Simulation summary

| crystal | space group | case | theory | remark | vertical optical emission energy, defect to valence band, charge -1 before capture [eV] |
|---|---|---|---|---|---|
| monoclinic hafnium dioxide | P21/c, no. 14 | Si_Hf-C_O associate, O site, CN = 4 (Hf), d_avg = 2.20 Å, M = 0 μB (q = 0), 1 μB (q = -1) | DFT-r2SCAN | it has rearranged away from the named sites; one charge is never the lowest (negative U); a lower electronic state was found; the host also self-traps holes; such energies were too low in their lab check | 0.61 |